## CuAuMn$_{2}$N [P4/mmm, tetragonal]
PBEsol results
length of lattice vector a: 3.881 Å
lattice parameter c: 3.954 Å
crystallographic density D$_{x}$: 10.72 g/cc
nearest-neighbor distance averaged over all atoms: 2.109 Å

## Cs3ReH6 [Fm-3m]
r²SCAN results
length of lattice vector a: 9.287 Å
crystallographic density D$_{x}$: 4.900 g/cc
nearest-neighbor distance averaged over all atoms: 2.198 Å

## AlInSb$_{2}$ [R3m, rhombohedral]
r²SCAN results
length of lattice vector a: 4.501 Å
lattice parameter c: 22.07 Å
crystallographic density D$_{x}$: 4.957 g/cc
nearest-neighbor distance averaged over all atoms: 2.715 Å
d$_{min}$(Al–first shell): 2.670 Å
d$_{max}$ from Al to its first coordination shell: 2.726 Å

## Al$_{3}$Ni$_{2}$Co$_{3}$Ti$_{2}$ [P4mm, tetragonal], at p = 6 GPa
PBEsol results
length of lattice vector a: 2.807 Å
lattice parameter c: 14.75 Å
crystallographic density D$_{x}$: 6.727 g/cc
nearest-neighbor distance averaged over all atoms: 2.458 Å
d$_{min}$(Ni–first shell): 2.444 Å
d$_{max}$ from Ni to its first coordination shell: 2.851 Å